Simulation summary

Task: estimate the r2SCAN+D3(BJ) result for Zr6Ga2P (space group P-62m).
Answer: heat of formation -0.81 eV per atom